When the (0001) surface of FeCu₂Al₄ (space group No. 166) (6.6 Å film) is calculated with r2SCAN, the net magnetic moment μ is 0.12 μ_B/atom.

When Ca₄Ag₂Ga (space group No. 166) is calculated with HSE06, the theoretical VBM–CBM gap is 0.00 eV.

When the (100) surface of LaCoNiP₂ (space group No. 119) (7.6 Å film) is calculated with r2SCAN+rVV10, the theoretical VBM–CBM gap is 0.00 eV.

We ran PBEsol on SnGe₂SiSe₇S (space group No. 1) and found that its theoretical VBM–CBM gap is 1.47 eV.

When a sheet of HfTeSe4 (space group C2/m) (3 layers) is calculated with rVV10, the theoretical direct band gap is 0.702 eV.

When the (101̄0) surface of LiInSe₂ (space group No. 166) (5.6 Å film) is calculated with PBEsol, the IP is 4.69 eV.

When Nb₃V₂N₅ (space group No. 8) is calculated with r2SCAN, the atomic volume is 10.0 Å³/atom.

When Ga₃Al₃P₄As₂ (space group No. 6) is calculated with HISS, the theoretical widest DOS gap near the Fermi level E_F is 2.360 eV and the theoretical electronic gap between occupied and empty levels is 2.360 eV.

When Ta substituting for Zr in ZrZn3 (space group Pm-3m) (1 in 8) is calculated with optB88-vdW, the electronic DOS in a window of about ±0.4 eV centered on the Fermi energy is 0.625 states/eV per atom.

When a (101) film of Rh5Zn (about 10 Å thick ({331} on the underlying cubic axes)) is calculated with r2SCAN, the WF is 4.61 eV.

When Ni substituting for Mn in Rb2NaMnF6 (space group I4/mmm) (1 in 4) is calculated with r2SCAN (remark: doubtful: the moment doesn't fit the electron count, so bands are partly filled on this k-mesh), the M_tot per cell is 13.11 Bohr magnetons and the highest spin moment of any atom is 3.245 Bohr magnetons.

When a nanosheet of Pb₂CdO₂I₂ is calculated with HSE06, the IP is 6.25 eV.

When neutral sulfur on the indium site in Sc₄InC₂S (space group No. 187) (32-atom cell) is calculated with HSE06, the electronic DOS in a window of about ±0.4 eV centered on the Fermi energy is 0.181 states/eV per atom.

We ran rev-vdW-DF2 on the (001) surface of VMo₂ (space group No. 139) (18.4 Å film) and found that its WF is 4.28 eV.

We ran PBEsol on In2Ga2PSb3 (space group R-3m) and found that its c33 is 89.49 GPa, its c44 is 32.58 GPa, its Hill-averaged Poisson ratio is 0.324, its polycrystalline P-wave velocity is 3.820 km/s, its S-wave velocity of the polycrystalline material is 1.949 km/s and its Debye temperature from elastic wave velocities is 227.0 K.

We ran r2SCAN on Pt₂Cu (space group No. 62) and found that its lattice parameter along the a axis is 7.682 angstrom, its unit-cell edge length b is 2.728 angstrom, its unit cell dimension c is 8.137 angstrom, its mass per unit volume is 17.67 g cm⁻³, its average nearest-neighbor distance is 2.649 angstrom and its minimum interatomic distance is 2.631 angstrom.

When the (110) surface of Nb4Mo (space group I4/m) (5.1 Å film) is calculated with LDA, the electronic DOS in a window of about ±0.2 eV centered on the Fermi energy is 1.287 states/eV per atom.

We ran r2SCAN on the (001) surface of Ti5O2 (space group C2/c) (8.0 Å film) and found that its electronic DOS in a window of about ±0.2 eV centered on the Fermi energy is 0.803 states/eV per atom.

When Y₆C₂PS₃ (space group No. 12) is calculated with vdW-DF2 (remark: doubtful: it includes the strain energy of another functional's geometry), the formation energy is -1.73 eV atom⁻¹.

We ran PBEsol on Hg substituting for Zn in Zn2Sn2As3Sb (space group C2) (1 in 8) and found that its theoretical electronic gap between occupied and empty levels is 0.000 eV.

When BaMgAg (space group No. 69) is calculated with r2SCAN, the theoretical VBM–CBM gap is 0.00 eV.

We ran PBEsol on a nitrogen-for-oxygen substitution (4-fold site) in La₃Ni₂O₆ (space group No. 139) (1 in 18) (remark: doubtful) and found that its substitution energy is 5.51 eV.

When a neutral Y vacancy (site 4 of 4) in Y8CoIn3 (space group P63mc) (24-atom cell, from the pure elements) is calculated with r2SCAN+rVV10 (remark: doubtful: it includes the strain energy of another functional's geometry), the E_form is 2.47 eV.

When AgCu₃In (space group No. 2) is calculated with PBEsol, the lattice parameter along the a axis is 4.826 angstrom, the unit-cell edge length b is 4.954 angstrom, the unit cell dimension c is 6.697 angstrom, the mass per unit volume is 9.466 g cm⁻³, the average nearest-neighbor distance is 2.553 angstrom and the minimum interatomic distance is 2.413 angstrom.